Calculated properties

At the HSE06 level, Hg on Ti's site in rutile TiO2 (P42/mnm) (charge -1, spin 1/2, about Ci symmetry, nucleus: Ti with 6 O at 1.91 to 1.99 Å, 3.56 Å from the atom with the most spin, mean of 2 alike) (remark: this charge is never the stable one) shows a smallest-magnitude principal value of the ⁴⁷Ti hyperfine tensor of 0.08 MHz, a ⁴⁷Ti principal hyperfine coupling constant (intermediate in magnitude) of 0.37 MHz, a ⁴⁷Ti principal hyperfine coupling constant (largest in magnitude) of -0.75 MHz and a core-polarization contribution to the ⁴⁷Ti isotropic hyperfine coupling of 0.01 MHz.